Computed values

Q: What does TPSSh give for ordered Hf0.5Zr1.5N2O (Amm2) (remark: doubtful: it includes the strain energy of another functional's geometry)?
A: The formation energy referenced to the I4/mmm phases of Zr2N2O and Hf2N2O is 0.966 meV per atom.

Task: estimate the r²SCAN result for ordered Hf1.5Zr0.5N2O (Amm2).
Answer: formation energy referenced to the I4/mmm phases of Zr2N2O and Hf2N2O 1.299 meV per atom